transition-state theory on r²SCAN+rVV10 (no better than guessing on published processes) run on bare Ru(0001) versus 4H-SiC(0001), with one H on each top Si atom, initial uptake of bis(ethylcyclopentadienyl)ruthenium after the inhibitor (dimethylamino)trimethylsilane (100 Pa; a full layer wherever it stays), precursor at 10 Pa (remark: this method missed its lab check on sticking probabilities; first steps on ideal surfaces, not a film's selectivity; this approach missed its lab check on selectivity; uptake on H-terminated SiC is rough; uptake on Ru(0001) is rough) finished: log10 of the uptake rate on Ru(0001) over that on H-terminated SiC (150 °C) = 33.3, log10 of the uptake rate on Ru(0001) over that on H-terminated SiC (250 °C) = 26.5, log10 of the uptake rate on Ru(0001) over that on H-terminated SiC (350 °C) = 22.0